Calculated properties

Q: What does rev-vdW-DF2 give for rhombohedral As2O2Te in R3m?
A: The formation enthalpy is -0.42 eV/atom.